- α-cristobalite SiO$_{2}$(101) surface with 4.9 single silanol groups per nm², band of the rock of CH3 bonded to N (the higher in wavenumber of 2 such; one mode per cell) at the reacting site after the step O-HfCl3* + Me2NNH2 → O-HfCl2(NHNMe2)* + HCl (earlier: HfCl4 binds at O-H and loses Cl as HCl), supercell cross-section 1.6 nm²: rev-vdW-DF2 (remark: such values missed their lab check in r2SCAN+rVV10; the product may have lower forms) harmonic wavenumber 1222 1/cm
- β-Si$_{3}$N$_{4}$(0001) (NH$_{2}$: 6.0 nm⁻², NH: 6.0 nm⁻²), band of the Si-N stretch of NH bonded to Hf and Si (one mode per cell) at the reacting site after the step N-H* + Hf(MeCp)2Me(OMe) → N-Hf(MeCp)2(OMe)* + CH4, supercell cross-section 1.5 nm²: PBEsol (remark: such values missed their lab check in r2SCAN+rVV10; the product may have lower forms) harmonic wavenumber 859 1/cm
- AlN, hafnium replacing aluminum next to an interstitial hydrogen atom, charge -1, C1 symmetry, local vibrational mode: the 3rd highest of 3: RPBE at r2SCAN's lattice harmonic wavenumber 1256 1/cm
- hydroxylated w-ZnO(0001) with a bridging OH density of 5.6 nm⁻², band of the O-H stretch of weakly hydrogen-bonded OH bonded to three Zn (one mode per cell) at the reacting site after the step O-H* + SiMe3(NMe2) → O-SiMe3* + HNMe2, supercell cross-section 1.1 nm²: r2SCAN+rVV10 (remark: such values missed their lab check in r2SCAN+rVV10; the slab has an unscreened polarization field; the product may have lower forms) harmonic wavenumber 3808 1/cm, harmonic wavenumber with deuterium substituted for hydrogen 2773 1/cm
- Ru(0001) with no preadsorbed species, band of the rock of CH2 bonded to C and three Ru (one mode per cell) at the reacting site before the step ZnEt* → Zn* + Et* (earlier: ZnEt2 dissociates at its bond to Et), supercell cross-section 1.0 nm²: rev-vdW-DF2 (remark: such values missed their lab check in r2SCAN+rVV10) harmonic wavenumber 595 1/cm
- (2×1)-reconstructed Si(100) surface with each dimer atom capped by a single H, band of the N-C stretch of CH2 bonded to C and N (mixed with the N-C stretch of CH3 bonded to N; one mode per cell) at the reacting site after the step Si-H* + Hf(NEtMe)4 → Si-NEtMe* + HfH(NEtMe)3, supercell cross-section 1.2 nm²: PBEsol (remark: the product may have lower forms) harmonic wavenumber 1181 1/cm
- O-covered Mo(110) (2×1, 0.5 ML, threefold hollows), band of the N-H stretch of NH bonded to two Mo and N (one mode per cell) at the reacting site after the step N2H4 → NHNH2* + H* (N2H4 dissociates at a bond to H), supercell cross-section 1.1 nm²: rev-vdW-DF2 (remark: such values missed their lab check in r2SCAN+rVV10; the product may have lower forms) harmonic wavenumber 3270 1/cm
- Ge, substitutional bismuth atom next to a substitutional phosphorus atom, at the measured lattice, charge 0, C3v symmetry, local vibrational mode: the only one, 2-fold degenerate: PBEsol harmonic mode frequency ω (64-site supercell, Brillouin zone sampled at one point) 352 1/cm